DFT results

| compound | system | functional | remark | result |
|---|---|---|---|---|
| m-HfO2 | sulfur-on-oxygen substitution adjacent to a tantalum-on-hafnium substitution, charge -1, spin 1, on the O site with 3 Hf at a mean 2.08 Å, about C1 symmetry, nucleus: O with 3 Hf at 2.13 to 2.18 Å and 1 Ta at 2.19 Å, 2.19 Å from the atom with the most spin | HSE | - | principal ¹⁷O hyperfine value (smallest in size) -0.55 MHz; principal ¹⁷O hyperfine value (middle in size) -4.49 MHz; principal ¹⁷O hyperfine value (largest in size) 4.64 MHz; core-polarization part of the isotropic ¹⁷O hyperfine coupling 1.93 MHz |
| amorphous SiO2 with 4.1 OH per nm² | reaction O-H* + O-AlBr2* → (O)2AlBr* + HBr (later ligand exchange; following O-H* + AlBr3 → O-AlBr2* + HBr; the grafted Al is bonded to one O and one OH of the surface), 1.45 nm² cell | transition-state theory on HSE06-D3(BJ)//r2SCAN+rVV10 | r2SCAN+rVV10 missed its lab check on barriers; one patch of a glass that a learned potential made; the products lie above the transition state | log10 of the rate constant of crossing the barrier in s⁻¹ (100 °C) -4.4; log10 of the rate constant of crossing the barrier in s⁻¹ (200 °C) -0.6; log10 of the rate constant of crossing the barrier in s⁻¹ (300 °C) 1.9; log10 of the rate constant of crossing the barrier in s⁻¹ (400 °C) 3.6 |